Compound	Space group	Functional	Result
BiBrMnSe₂	Pnma	r2SCAN+rVV10	maximum sphere-projected spin moment 4.38 μ_B; total energy of the lowest non-AM ordering minus that of the lowest AM ordering -4.2 meV per magnetic atom
InAlS3	P61	r²SCAN	effective mass of electrons in the (001) plane 0.76 m_0; me*[001] 0.77 m_0
Au₂BiPd	Pmmn	r²SCAN	ε2^inter(0.5 eV) 66; ε2^inter(0.75 eV) 67; ε2^inter(1 eV) 55; ε2^inter(1.25 eV) 47; ε2^inter(1.5 eV) 33; ε2^inter(2 eV) 21
H₅NaRb₄	R3̄m	r2SCAN + SOC	r2SCAN gap with SOC 3.32 eV
Al₇Cu₅Sr	Imm2	r²SCAN	ε2^inter(0.5 eV) 55; ε2^inter(0.75 eV) 48; ε2^inter(1 eV) 33; ε2^inter(1.25 eV) 35; ε2^inter(1.5 eV) 34; ε2^inter(2 eV) 31
Cs₃Pu₂Se₆Zr	C2/m	r2SCAN+rVV10	Se 4p orbital occupancy per atom 4.7; centroid of the occupied Se 4p PDOS (EF = 0) -3.49 eV
BaBi₄CaO₈	R3m	r²SCAN	ΔEf -1.72 eV atom⁻¹
Ag₃Br₂F₆Tc	C2/m	r²SCAN	mean Ag Bader volume 19.9 Å^3; mean Tc Bader volume 10.0 Å^3; mean Br Bader volume 29.8 Å^3; mean F Bader volume 14.3 Å^3